DFT results

* aqueous-phase [Ga(OH)<sub>2</sub>(H<sub>2</sub>O)<sub>4</sub>]+, singlet state, octahedral geometry: B3LYP-D4/C-PCM with 12 explicit outer waters mean bond length from Ga to hydroxide 1.919 Å, mean bond length from Ga to water 2.065 Å, mean number of hydrogen bonds donated to the outer waters 9, mean number of hydrogen bonds accepted from the outer waters 4.7
* Si-N bond breaking in silicon nitride (modeled by the cluster Si(OH)<sub>3</sub>-N(SiH<sub>3</sub>)<sub>2</sub>) by an aqueous HF/HOAc etchant, associative reaction path, 1 M etchant as a preformed complex, 3 added explicit waters: LC-ωPBE-D3(BJ)/SMD//B3LYP-D4 (remark: this method missed its lab check) Gibbs energy of the product complex relative to the separated reactants (25 °C) -20.7 kJ/mol
* a-HfO<sub>2</sub> slab with 6.7 surface OH per nm², methoxo(methyl)bis(methylcyclopentadienyl)hafnium adsorbed on a full inhibitor layer of bis(dimethylamino)dimethylsilane (bound by SiMe2(NMe2)2 + H* → SiC4H12N* + C2H7N; 1.7 per nm²), less one molecule per cell,, lateral cell area: 1.19 nm²: transition-state theory on ωB97M-V//r2SCAN+rVV10 (remark: not checked against measurements; one patch of a glass that a learned potential made; with estimated vibrations) Arrhenius activation energy of molecular desorption (250 °C) 1.44 eV, log10 of the rate constant of molecular desorption in s⁻¹ (150 °C) 1.6, log10 of the rate constant of molecular desorption in s⁻¹ (250 °C) 4.9, log10 of the rate constant of molecular desorption in s⁻¹ (350 °C) 7.1
* transition state 2 of the SiH<sub>2</sub>(GeH<sub>3</sub>)-GeH<sub>3</sub> + NH<sub>2</sub>O⁻ reaction in aqueous solution (Si–Ge scission, cluster model of SiGe), 3 further explicit waters, etchant at 1 mol/L, associative path; at this point: Si-Ge breaks: ωB97M-V/SMD//B3LYP-D4 Si-Ge Wiberg bond order (bond to the leaving group) 0.45, intrinsic atomic orbital charge on the central Si 0.74 e, intrinsic atomic orbital charge on the leaving Ge -0.20 e
* the gas-phase reaction MeCpH → cyclo[C(CH2)CHCHCHCH] + H2, MeCpH: 1-methylcyclopentadiene: optB88-vdW//PBE0-D3(BJ) (remark: not checked against measurements) reaction enthalpy at 298 K 101.8 kJ/mol
* a free-standing (112) film of 6 cation layers cut from anatase (I41/amd) TiO2, in-plane lattice relaxed, with areas as cut, bare: PBEsol on r2SCAN+rVV10 geometries (remark: not checked against measurements) surface energy (mean of both faces) 0.87 J/m2, magnitude of the difference between its faces' vacuum levels 0.00 eV
* bare MgO(100), reaction Mg* + HfCl4(g) → [1 Hf in Mg's place, with 2 Cl adsorbed]* + MgCl2(g) at a top Mg atom (originally bonded to 5 O), 1.41 nm² cell: r2SCAN+rVV10 (remark: not checked against measurements) reaction energy of the conversion -1.12 eV
* IrSi (Pnma), free-standing 0.62 nm diameter [100] nanowire, 12 atoms per repeat, as Ir6Si6: RPBE on rescaled r2SCAN geometries (remark: functionals differ widely on its moments) density of states at the Fermi level 0.541 states/(eV atom)
* t-ZrO<sub>2</sub> (001) slab in vacuum (P42/nmc, 6 cation layers), hkl for a 3.6 × 3.6 × 5.2 Å cell, 2 O_ads (peroxo) per 26 Å² cell per side: HSE06 on r2SCAN+rVV10 geometries (remark: not checked against measurements; the k-mesh can miss a band edge) electron affinity (from the bulk band edge, mean of both faces) 3.42 eV
* Si(100)-(2×1), with one H on each dimer atom, etch step (*O)(*Si)(*SiH)SiF + HF(g) → (*O)(*Si)SiF2 + *SiH2 (HF breaking the Si-Si dimer bond; O inserted in one of its back bonds), 1.18 nm² cell: ωB97M-V//r2SCAN+rVV10 with a CCSD(T) cluster correction (remark: r2SCAN+rVV10 missed its lab check on barriers) activation barrier (from the adsorbed state) 1.81 eV, transition-state energy (relative to the separated reactants) 1.47 eV, reverse barrier 3.42 eV
* surface of amorphous InGaZnO<sub>4</sub>, initially clean, on which O atoms at an areal density of 7.7 nm⁻² have each been replaced with 2 Cl, removal of one surface atom as ZnCl2(g), lateral cell area of 1.16 nm²: RPBE//r2SCAN+rVV10 (remark: not checked against measurements; a rebuilt layer, which a real surface needn't reach; an upper bound; one patch of a glass that a learned potential made) removal energy (at the easiest site found, with any ligands taken from the surface) 0.71 eV
* monoclinic HfO<sub>2</sub>(010) slab contacted on both sides by TiN(001), with a surplus of 3.7 O atoms nm⁻², Hf atom (bonded to 7 O at 2.00 to 2.29 Å; 5.5 Å into the monoclinic HfO2(010) from the electrode's outer plane) in a stack: r2SCAN meta-GGA (remark: one small model of the interface) Bader charge of Hf (ground state) 2.74 e
* the reaction Al(C2H5)3Br* → Al(C2H5)2Br* + C2H5* on Al-terminated Al3Ti(110): harmonic transition-state theory on rev-vdW-DF2 (remark: this method missed its lab check on barriers; only an estimate, as no saddle converged; a reactant or product has no intact minimum) log10 of the forward rate constant in s⁻¹ (200 °C) 9.2, log10 of the forward rate constant in s⁻¹ (300 °C) 9.8, log10 of the forward rate constant in s⁻¹ (400 °C) 10.3
* gas-phase DI process e⁻ + GeCl(NH<sub>2</sub>) → 2e⁻ + GeCl⁺ + NH<sub>2</sub>: PBE0-D3(BJ)//ωB97X-D3(BJ) (remark: not checked against measurements) thermochemical threshold energy at 0 K 11.10 eV
* clean (110) surface of molybdenum, reaction hexyne → C6H9* + H* (by C-H scission; hexyne = 3-hexyne), lateral cell area: 1.12 nm²: RPBE//r2SCAN+rVV10 (remark: r2SCAN+rVV10 missed its lab check on barriers) activation barrier (from the adsorbed state) 0.54 eV, transition-state energy (relative to the separated reactants) -2.06 eV
* pristine (110) facet of W, ordered monolayer of the carboxylic acid C9H18O2 (R-COOH → RCOO* + ½ H2, R = octyl), 4.72 molecules/nm², 1 per cell: rev-vdW-DF2 (remark: this kind of calculation missed its lab check; such tilts were far too large) tilt of the tails from the surface normal 35 degrees
* aqueous reaction in which H<sub>2</sub>O<sub>2</sub> combined with NH<sub>3</sub> oxidizes the silicon–silicon bond of Si(SiH<sub>3</sub>)F<sub>2</sub>-SiH<sub>3</sub> (a molecular model of silicon), microsolvated by 3 additional waters, 1 M etchant with its components preassociated, oxidation via a stepwise route: ωB97M-V/SMD//B3LYP-D4 (remark: this method missed its lab check) Gibbs energy of the reactant complex relative to the separated reactants (25 °C) 19.9 kJ/mol, Gibbs energy of the first transition state relative to the separated reactants (Si-O forms and H transfer, 25 °C) 21.6 kJ/mol, Gibbs energy of the intermediate relative to the separated reactants (adduct, 25 °C) -11.9 kJ/mol, Gibbs energy of the second transition state relative to the separated reactants (Si-O forms, Si-Si breaks and O-O breaks, 25 °C) 21.7 kJ/mol, Gibbs energy of the product complex relative to the separated reactants (25 °C) -565.2 kJ/mol
* reaction SiF<sub>4</sub>(g) + Si<sub>2</sub>H<sub>6</sub>(g) → SiH<sub>3</sub>SiF<sub>3</sub>(g) + SiH<sub>3</sub>F(g): PBE0-D3(BJ)//ωB97X-D3(BJ) (remark: not checked against measurements) activation enthalpy at 298 K (from separated reactants, singlet path) 223.0 kJ/mol
* amorphous gallium-zinc oxide (1:1 Ga:Zn), Ga atom (bonded to 4 O at 1.81 to 1.91 Å), defect-free quenched configuration #1: LAK on r2SCAN geometries (remark: such values missed their lab check; a learned potential made the glass) quadrupole coupling C_Q of ⁷¹Ga 20.3 MHz
* decomposition of chemisorbed or physisorbed CH<sub>3</sub>CH<sub>2</sub>CH<sub>2</sub>C to surface-bound CH<sub>3</sub>CH<sub>2</sub>CHC and H on Co/Si-terminated CoSi(100): harmonic transition-state theory on RPBE//rev-vdW-DF2 log10 of the forward rate constant in s⁻¹ (200 °C) 8.5, log10 of the forward rate constant in s⁻¹ (300 °C) 9.5, log10 of the forward rate constant in s⁻¹ (400 °C) 10.1, log10 of the backward rate constant in s⁻¹ (300 °C, per site at unit coverages) 10.1
* gas-phase ion-pair formation e⁻ + SiH3(OiPr) → SiH3⁻ + OiPr⁺ (rearranged) + e⁻: CCSD(T)//ωB97X-D3(BJ) (remark: not checked against measurements) thermochemical threshold energy at 0 K 9.09 eV
* 4L MoSe<sub>2</sub> (AbA/BcB/CbC/BcB), stacking order: bottom → top, anions: uppercase: rev-vdW-DF2 (remark: not checked against measurements) spacing between the facing atomic planes of layers 1 and 2 (from the bottom) 3.154 Å, spacing between the facing atomic planes of layers 2 and 3 (from the bottom) 3.164 Å, spacing between the facing atomic planes of layers 3 and 4 (from the bottom) 3.163 Å
* F on O's site in amorphous In-Ga oxide (In:Ga = 1:2), at an O site originally bonded to Ga at 1.83 Å, In at 2.06 Å, In at 2.15 Å: DD-PBE0 (remark: a learned potential made the glass; not checked against measurements; one site in one model) transition level below conduction band (+1/-1) 0.41 eV
* ZrO<sub>2</sub>:Nd (Pca2₁, 6.25% cation-site substitution, 1.56% of O sites vacant for charge balance), zero stress, one Zr<sub>30</sub>Nd<sub>2</sub>O<sub>63</sub> SQS supercell, coherent switching path through the t-phase: DFT-LDA (remark: the same calculation in r2SCAN+rVV10 missed its lab check; real films switch at far lower fields) intrinsic coercive field from the path's steepest slope (forward) 22.5 MV/cm, intrinsic coercive field from the path's steepest slope (backward) 8.5 MV/cm
* amorphous In-Ga-Zn oxide (In:Ga:Zn = 2:1:1), O atom (neighbours Ga at 1.93 Å (which has 4 O), In at 2.16 Å (5 O), In at 2.25 Å (6 O), In at 2.38 Å (4 O); 2.67 Å from the defect) at an O vacancy (charge +1; the missing O was bonded to 3 In and 1 Zn; nearest metals In at 1.4 Å, In at 2.5 Å, In at 2.6 Å, Zn at 2.6 Å and Zn at 3.6 Å): HSE06 on r2SCAN geometries (remark: not checked against measurements; a learned potential made the glass; it may ionize in a larger cell; this form is never the stable one in HSE06) isotropic ¹⁷O hyperfine coupling -122 MHz, principal ¹⁷O hyperfine value (smallest in size) -112 MHz, principal ¹⁷O hyperfine value (middle in size) -113 MHz, principal ¹⁷O hyperfine value (largest in size) -140 MHz
* isolated Ge⁰–Bi⁰ atom pair, b = 0 trajectory on the lowest electronic state found, as a function of relative translational energy: scalar-relativistic PBE0 (remark: not checked against measurements; lacks spin-orbit coupling, which matters here) distance of closest approach (at 1 eV) 1.934 Å, distance of closest approach (at 3 eV) 1.847 Å, distance of closest approach (at 10 eV) 1.671 Å, distance of closest approach (at 30 eV) 1.448 Å, distance of closest approach (at 100 eV) 1.177 Å
* gaseous IrCp(CO), name: carbonyl(cyclopentadienyl)iridium: ωB97M-V//ωB97X-D3(BJ) (remark: not checked against measurements; a ground state's spin is unsure) vertical ionization energy 7.14 eV, adiabatic ionization energy 6.87 eV, vertical electron affinity 1.28 eV, adiabatic electron affinity 1.53 eV
* gaseous Ta(NEt2)2⁻, triplet, anion of: bis(diethylamido)tantalum: ωB97X-D3(BJ) (remark: a ground state's spin is unsure) zero-point energy 7.500 eV
* β-Si<sub>3</sub>N<sub>4</sub>(0001) slab terminated by 6.0 NH<sub>2</sub> and 6.0 NH per square nanometer of surface, C atom (in C9H24HfN3; bonded to 3 H and C; one of 3 alike) of the adsorbed product of the step N-H* + Hf(NEtMe)4 → N-Hf(NEtMe)3* + HNEtMe, surface concentration Γ = 0.67 nm⁻²: r2SCAN ΔSCF on r2SCAN+rVV10 geometries (remark: its lab check passed, but had no case like this; the product may have lower forms) core-level C 1s binding energy (from the vacuum level of the adsorbate-free surface, calibrated to one measured line) 288.71 eV
* amorphous indium-gallium oxide (3:1 In:Ga), O atom (neighbours In at 2.07 Å (which has 4 O), In at 2.15 Å (6 O), In at 2.20 Å (6 O); 2.83 Å from the defect) at an O vacancy (charge 0; the missing O was bonded to 2 In and 1 Ga; nearest metals Ga at 1.6 Å, In at 2.0 Å, In at 2.2 Å, Ga at 3.0 Å and In at 3.5 Å): r2SCAN ΔSCF (remark: not checked against measurements; a learned potential made the glass) core-level O 1s binding-energy shift (relative to its element's mean in the defect-free film) -0.21 eV
* gas-phase ligand exchange Al(CH3CH(CH3)O)(CH3)2 + Si2H6 → AlH(CH3CH(CH3)O)(CH3) + CH3SiH2SiH3: transition-state theory with Eckart tunneling on ωB97M-V//ωB97X-D3(BJ) (remark: not checked against measurements) log10 of the rate constant in cm³ molecule⁻¹ s⁻¹ (100 °C, high-pressure limit) -30.8, log10 of the rate constant in cm³ molecule⁻¹ s⁻¹ (200 °C, high-pressure limit) -27.7, log10 of the rate constant in cm³ molecule⁻¹ s⁻¹ (300 °C, high-pressure limit) -25.7, log10 of the rate constant in cm³ molecule⁻¹ s⁻¹ (400 °C, high-pressure limit) -24.2
* an adlayer of CO on Si-terminated CoSi2(111), 1.12 nm² cell: RPBE//rev-vdW-DF2 (remark: not checked against measurements; the surface itself rearranges; at best metastable in rev-vdW-DF2; a forced packing, past saturation) mean adsorption energy per adsorbate (negative if bound) (14.3 per nm²) 0.12 eV